compound, space group, case, theory, remark, atomic p spin population ρ_p (PAW sphere) [electrons]
polar orthorhombic HfO2, Pca21, "substitutional nitrogen on the oxygen site adjacent to substitutional nitrogen on the oxygen site (N(O)–N(O)), charge +1, spin 1/2, on the O site with 3 Hf at a mean 2.10 Å and the O site with 3 Hf at a mean 2.10 Å, about C1 symmetry, nucleus: O with 4 Hf at 2.10 to 2.31 Å, 2.52 Å from the atom with the most spin", DFT-HSE06, the electron may be partly the host's own, 0.005